formula & symmetry & case & theory & mean nearest-neighbour distance [Å] & distance between the top and bottom atomic planes of the slab [Å] & closest atom–atom distance [Å] \\
\hline
(11$\bar{2}$0)-oriented ZrSiC$_2$ surface & No. 160 & 8.2 Å film & DFT-PBEsol & 1.936 & 6.971 & 1.817 \\